rev-vdW-DF2 predicts that the reaction Hf(CH3)(NH2)Cp2* + H* → Hf(NH2)Cp2* + CH4* on Hf/N-terminated HfN(100) has a hafnium-carbon distance in the activated complex (bond being broken) of 2.81 Å, a length of the forming C-H bond in the transition state of 1.37 Å, a TS imaginary mode frequency with a frozen slab (absolute value) of 985 cm⁻¹, a net charge on the adsorbate at the saddle point (Bader partitioning) of -0.60 e and a zero-point energy contribution to the forward activation barrier of 0.08 eV.